Computed values

formula; space group; case; theory; remark; result
TeSO₄; C2/c, #15; pressure: 8 GPa; rev-vdW-DF2; -; harmonic mean of the directional hole effective masses 1.679 m₀
SnPtS₄; P2/m, #10; -; rVV10; -; "harmonic mean of the directional hole effective masses 0.490 m₀; Hill shear modulus 26.98 GPa; isotropic Young's modulus in the Voigt–Reuss–Hill (VRH) scheme 67.36 GPa; Poisson's ratio ν_H in the Hill approximation 0.248"
K₂TeCl₄Br₂; I4/mmm, #139; -; GGA-PBEsol; -; harmonic mean of the directional hole effective masses 1.239 m₀
YVO₄; I4₁/amd, #141; +2% biaxial (100) strain at constant perpendicular cell length; r²SCAN; -; "harmonic mean of the directional hole effective masses 4.250 m₀; average in-plane normal stress (+ tensile, − compressive) 6.633 GPa"
FeNb₂S₆; Cm, #8; +1.6% axial strain in the [010] direction; MS0; doubtful; harmonic mean of the directional hole effective masses 1.942 m₀
CaSbAsO₆; P3̄1m, #162; constrained to the SrSbAsO₆ lattice; OFR2; doubtful; harmonic mean of the directional hole effective masses 5.198 m₀
SbGaF₆; R3̄, #148; -; GGA-PBEsol; doubtful: two programs disagree under PBEsol; harmonic mean of the directional hole effective masses 1.981 m₀
C₂H₁₂Ga₂N₂; P2₁/c, #14; -; rVV10; doubtful; harmonic mean of the directional hole effective masses 2.177 m₀